Simulation summary

Task: estimate the r²SCAN+rVV10 result for KCuAl2SeS3 in Ama2 (remark: or more).
Answer: effective hole mass mh* along the direction of largest mass 50 m_e

Task: estimate the r2SCAN result for ordered Ba₀.₅Sr₀.₅Cu₂O₂ in No. 119.
Answer: effective hole mass mh* along the direction of largest mass 8.43 m_e, vertical energy spacing from the valence band edge to the next band below 0.09 eV, minimum energy separation to the next conduction band for states near the CBM 0.23 eV and minimum splitting between the top two valence bands near the VBM 0.00 eV

Q: What does r²SCAN+rVV10 give for RbFeSe₂ in No. 15?
A: The effective hole mass mh* along the direction of largest mass is 4.72 m_e, the vertical energy spacing from the valence band edge to the next band below is 0.37 eV, the minimum energy separation to the next conduction band for states near the CBM is 0.03 eV and the minimum splitting between the top two valence bands near the VBM is 0.25 eV.

Task: estimate the r²SCAN+rVV10 result for 1T-Sc2CCl2 in P-3m1.
Answer: effective hole mass mh* along the direction of largest mass 44.74 m_e, vertical energy spacing from the valence band edge to the next band below 0.00 eV, minimum energy separation to the next conduction band for states near the CBM 2.95 eV, minimum splitting between the top two valence bands near the VBM 0.00 eV, abs(Ec↑ − Ec↓) 0.00 eV and abs(Ev↑ − Ev↓) 0.00 eV

Q: What does r2SCAN give for cubic SrGeO₃?
A: The effective hole mass mh* along the direction of largest mass is 1.72 m_e, the vertical energy spacing from the valence band edge to the next band below is 0.00 eV, the minimum energy separation to the next conduction band for states near the CBM is 5.00 eV and the minimum splitting between the top two valence bands near the VBM is 0.00 eV.

Q: What does r2SCAN give for TlCrGeS₄ in No. 10?
A: The effective hole mass mh* along the direction of largest mass is 1.93 m_e, the vertical energy spacing from the valence band edge to the next band below is 0.46 eV, the minimum energy separation to the next conduction band for states near the CBM is 0.43 eV and the minimum splitting between the top two valence bands near the VBM is 0.28 eV.

Task: estimate the r²SCAN+rVV10 result for Zn₃Se₂Br₂ in No. 115.
Answer: effective hole mass mh* along the direction of largest mass 3.31 m_e, vertical energy spacing from the valence band edge to the next band below 0.00 eV, minimum energy separation to the next conduction band for states near the CBM 1.36 eV, minimum splitting between the top two valence bands near the VBM 0.00 eV and mean in-plane effective mass of electrons me* 0.20 m_e

Task: estimate the r2SCAN result for BaMn2Bi2 in P-3m1.
Answer: effective hole mass mh* along the direction of largest mass 1.35 m_e, vertical energy spacing from the valence band edge to the next band below 0.00 eV, minimum energy separation to the next conduction band for states near the CBM 0.77 eV and minimum splitting between the top two valence bands near the VBM 0.00 eV

Q: What does r²SCAN+rVV10 give for GaS in C2/m?
A: The effective hole mass mh* along the direction of largest mass is 4.27 m_e, the vertical energy spacing from the valence band edge to the next band below is 1.25 eV, the minimum energy separation to the next conduction band for states near the CBM is 0.49 eV, the minimum splitting between the top two valence bands near the VBM is 1.09 eV and the avg. intralayer hole eff. mass is 0.29 m_e.

Task: estimate the r2SCAN result for NaTlSe in No. 129.
Answer: effective hole mass mh* along the direction of largest mass 1.27 m_e, hole DOS mass 6.05 m_e, vertical energy spacing from the valence band edge to the next band below 0.35 eV and minimum splitting between the top two valence bands near the VBM 0.00 eV

Task: estimate the r²SCAN+D4 result for Ga₃GeS₃ in No. 166 (remark: or more).
Answer: effective hole mass mh* along the direction of largest mass 50 m_e

Task: estimate the r2SCAN result for Rb₂Cd₂TeO₆ in No. 12.
Answer: effective hole mass mh* along the direction of largest mass 35.94 m_e, vertical energy spacing from the valence band edge to the next band below 0.33 eV, minimum energy separation to the next conduction band for states near the CBM 3.30 eV, minimum splitting between the top two valence bands near the VBM 0.08 eV, abs(Ec↑ − Ec↓) 0.00 eV and abs(Ev↑ − Ev↓) 0.00 eV